* gas-phase dissociative ionization e⁻ + ZnEt2(thf) → ZnEt2 + THF⁺ + 2 e⁻, thf: tetrahydrofuran: r²SCAN-D4//ωB97X-D3(BJ) (remark: not checked against measurements) minimum energy thermochemically required for the reaction at 0 K 9.25 eV
* the gas-phase dissociative electron attachment e⁻ + OsF6 → OsF5 + F⁻: r²SCAN-D4//ωB97X-D3(BJ) (remark: not checked against measurements) minimum energy thermochemically required for the reaction at 0 K 0.67 eV
* removal of one chlorine atom from an isolated HfCl2(NH3) molecule to leave HfCl(NH3): CCSD(T)//ωB97X-D3(BJ) (remark: not checked against measurements) dissociation energy at 0 K 4.87 eV
* thermal ALD of Mo on Mo(110) from Mo(PhEt)2, then H2O, doses: 10 Pa for 2 s then 100 Pa for 10 s, with 5 s purges, PhEt: ethylbenzene: a mean-field microkinetic model on r²SCAN+rVV10//rev-vdW-DF2 (worse than guessing on published processes) (remark: this model missed its lab check; the model has no sink for the precursor's carbon, so any that stays limits growth; saturation is unsure, as dense layers rebuild the surface; no growth of Mo, with solid MoO2 favoured; that may be false, as this functional puts deposition too far uphill) net areal density of Mo atoms added per cycle at 100 °C 0.00 atoms/nm², net areal density of Mo atoms added per cycle at 200 °C 0.00 atoms/nm², net areal density of Mo atoms added per cycle at 300 °C 0.00 atoms/nm²